tetragonal Al1 C1 La2 Sr1 in P4/mmm, #123 by MACE-MPA-0 (machine-learned potential) -> elastic constant C44 30.38 GPa, Poisson's ratio (Hill average) 0.250, longitudinal speed of sound in a polycrystal 4.323 km/s, transverse speed of sound in a polycrystal 2.497 km/s, elastic Debye temperature 272.3 K
chalcopyrite silver gallium sulfide in I-42d, #122, (001) in-plane biaxial strain of -4.5%, no out-of-plane cell relaxation by GGA-PBEsol -> energy relative to the unstrained cell 47.71 meV/atom, mean in-plane stress, positive in tension -9.017 GPa
PdPt2Cu in P4/mmm by EAM (force field) -> highest zone-centre vibration of the computed cell 223.0 cm⁻¹, energy of mixing from Pd3Cu and Pt3Cu in the Pm-3m structure 28.77 meV/atom
monoclinic C1 F2 Lu1 Sc1 in C2/m, #12 by HSE06+D3(BJ) -> calculated band gap 1.69 eV